When the reaction BuSH → SBu* + H* (by S-H scission; BuSH = butanethiol) on clean (001) surface of C54-TiSi₂ (cell footprint 1.57 nm²) is calculated with rev-vdW-DF2//r2SCAN+rVV10 (remark: not checked against measurements; the slab has a lower form), the reaction energy with the products still adsorbed, referenced to the separated reactants is -2.13 eV.
We ran harmonic transition-state theory on optB88-vdW//rev-vdW-DF2 on SiH₂Cl(ads) → SiHCl(ads) + H(ads) on Si-terminated PtSi(011) (axes b < a < c) (remark: the same calculation in rev-vdW-DF2 missed its lab check on barriers) and found that its log10(k_f/s⁻¹) at 200 °C is 6.3, its log10(k_f/s⁻¹) at 300 °C is 7.3, its log10(k_f/s⁻¹) at 400 °C is 8.0 and its log10 of the reverse rate constant in s⁻¹ at 300 °C, per site at unit coverages is 5.4.
When F_O in amorphous In-Ga-Zn-O (In:Ga:Zn = 1:1:2) (charge -1, as a fluoride ion, with two electrons trapped near it, with F bonded to Zn at 1.95 Å, Zn at 2.00 Å) is calculated with r2SCAN (remark: a learned potential made the glass; in a larger cell the conduction band may take its electrons), the highest harmonic vibrational frequency of the defect atoms (host fixed) is 355 cm-1 and the net charge on that F (Bader partitioning) is -0.80 e.
When an ordered monolayer of the thiol C4H10S (R-SH → RS* + ½ H2, R = butyl) on bare Ru(0001) surface (molecules packed at 5.29 per nm², 1 to a cell) is calculated with optB88-vdW on rev-vdW-DF2 geometries (remark: not checked against measurements; noisy by about 0.05 eV), the work function of the unfunctionalized surface is 5.32 eV.
When Si₂* → 2 Si* on the Al-terminated (110) surface of Al₃Ta is calculated with harmonic transition-state theory on rev-vdW-DF2 (remark: this method missed its lab check on barriers), the log10(k_f/s⁻¹) at 200 °C is 5.4, the log10(k_f/s⁻¹) at 300 °C is 6.7, the log10(k_f/s⁻¹) at 400 °C is 7.6 and the log10 of the reverse rate constant in s⁻¹ at 300 °C, per site at unit coverages is 12.2.
When the etch step (*O)2SiF2 + H2(g) → (*O)SiHF2 + *OH (H2 breaking the Si-O back bond) on α-quartz SiO₂(0001) with a geminal silanol density of 9.7 nm⁻² (computational cell spanning 1.44 nm² in the surface plane) is calculated with HSE06-D3(BJ)//r2SCAN+rVV10 with a ωB97M-V cluster correction (remark: not checked against measurements), the adsorption energy ΔE_ads of the unreacted species (more negative = more strongly bound) is -0.09 eV and the ΔE (separated reactants → product) is 1.00 eV.
We ran ωB97M-V/SMD//B3LYP-D4 on the second TS in the aqueous Sn-O bond-breaking reaction between NH₃ and the Sn(OH)₃-OSn(OH)₃ cluster model of SnO₂ (3 further explicit waters, etchant at 1 mol/L, a path on which the metal first binds the new group; at this point: Sn-O breaks) and found that its Wiberg bond index (WBI) for the Sn-O bond to the departing group is 0.04, its intrinsic atomic orbital partial charge on the central tin atom is 1.96 e and its leaving-oxygen IAO charge is -0.91 e.
We ran r2SCAN+rVV10 on a substrate-free ZrO₂ film with a thickness of 6 cation layers, cut parallel to the (001) plane of the polar Pca21 crystal (polar axis c, 1×2 cell, with 2 × (OH⁻ added on the positive face and H⁺ added on the negative face), doped with 1 Ge for Zr per 53 Å² cell, dopants in the middle layers) (remark: not checked against measurements; sensitive to the arrangement of H; the k-mesh can miss a band edge) and found that its ionization potential (IP) on the positive-polarization side is 6.95 eV, its E_vac − E_VBM at the negative polar surface is 5.17 eV, its electron affinity χ of the positively poled surface is 3.56 eV, its E_ea (negatively polarised face) is 1.78 eV and its calculated band-gap energy (counting any surface states) is 3.39 eV.
We ran scalar-relativistic ωB97M-V on an isolated pair of neutral Cd and Hf atoms (lowest electronic state found, relative to the separate atoms) (remark: not checked against measurements; lacks spin-orbit coupling, which matters here) and found that its energy relative to the separated atoms at R = 1.1 Å is 161.7 eV, its energy relative to the separated atoms at R = 1.2 Å is 105.7 eV, its energy relative to the separated atoms at R = 1.3 Å is 70.11 eV, its energy relative to the separated atoms at R = 1.4 Å is 47.01 eV, its energy relative to the separated atoms at R = 1.5 Å is 31.93 eV and its energy relative to the separated atoms at R = 1.6 Å is 21.96 eV.
When the reaction [C2H3O2]* + HfCl4 → Cl* + [C2H3O2]HfCl3* at a full inhibitor layer of acetic acid (bound by AcOH + OH* → C2H3O2* + H2O; 5.7 per nm²) on wurtzite CoO(0001) with 5.7 bridging OH per nm² (a model of native cobalt oxide) (lateral cell area 1.40 nm², under 10 Pa of gas) is calculated with transition-state theory on r2SCAN+rVV10 (remark: not checked against measurements; a higher saddle may lie on the way; an unconfirmed saddle; in the adsorbed product the ligand only bridges to the surface; with estimated vibrations), the log10 of the reverse rate constant in s⁻¹ at 250 °C is 0.6.
When the loss of F⁻ from C₂F₃ on gas-phase electron attachment to leave neutral C₂F₂ (parent molecule: trifluorovinyl radical) is calculated with ωB97M-V//ωB97X-D3(BJ) (remark: not checked against measurements), the thermochemical threshold at 0 K is -0.16 eV.
We ran ωB97X-D3(BJ) on gaseous SnCl3(OSiH3) (name: trichloro(siloxo)tin) and found that its ZPVE is 0.916 eV.
We ran r2SCAN on an In atom (bonded to 5 O at 2.10 to 2.17 Å) in amorphous phase of InGaZnO₄ (270 K/ps quench) (pristine structure from quench run 1) (remark: such values missed their lab check, which had only other elements; a learned potential made the glass; the sign means little, as η is near 1) and found that its ¹¹⁵In quadrupole coupling C_Q (eQV_zz/h) is -144 MHz and its asymmetry parameter η of the electric field gradient tensor is 0.93.
We ran RPBE on rescaled r2SCAN geometries on cleavage through a sheet of interstitial N in the (111) plane of Cu (copper) (Fm3̄m) (nitrogen sheet concentration 4.52/nm², equivalent to 1 in every 4 primitive planar cells, neutral supercell, split at an interlayer distance of 2.06 Å) (remark: not checked against measurements) and found that its change in relaxed cleavage energy per nitrogen atom (energy of segregation from the crystal to the cleaved surface, negative means embrittlement) is -0.68 eV, its relative change in relaxed cleavage energy compared with the pristine crystal is -20.9 % and its energy per unit cross-sectional area to cleave into two relaxed surfaces is 1.759 J/m2.
When a pair of neutral Li and Al atoms in vacuum (lowest electronic state found, head-on collision, vs. center-of-mass energy) is calculated with scalar-relativistic r2SCAN (remark: not checked against measurements), the distance of closest approach r_0 at E = 1000 eV is 0.1969 Å and the distance of closest approach r_0 at E = 3000 eV is 0.1028 Å.
We ran PBEsol on randomly placed Cl atoms on C sites in WC (tungsten carbide) (P6̄m2) (defect-to-lattice-site ratio 11.8:100, corresponding to 24% of the carbon positions) and found that its closest Cl···Cl contact is 2.70 Å, its minimum Cl–C nearest-neighbor distance is 2.81 Å, its minimum Cl–W nearest-neighbor distance is 2.25 Å, its closest C···C contact is 2.74 Å, its minimum C–W nearest-neighbor distance is 2.03 Å and its closest W···W contact is 2.47 Å.